First-principles data

At the DFT-r2SCAN level, a single copper impurity atom in rhombohedral Hf₄C₃N in R-3m shows a dilute heat of solution of Cu of 1.98 eV, a solution enthalpy ΔH_sol of Cu at the solid solubility limit of 2.10 eV, a ΔV_rel(Cu) of 9.9 Å³ and an enthalpy of solution at saturation relative to that from the pure element of 0.13 eV. At the DFT-r2SCAN level, a single copper impurity atom in cubic TaRu₃ in Pm-3m shows a dilute heat of solution of Cu of 0.11 eV, a solution enthalpy ΔH_sol of Cu at the solid solubility limit of 0.11 eV, a ΔV_rel(Cu) of -1.7 Å³ and an enthalpy of solution at saturation relative to that from the pure element of 0.00 eV.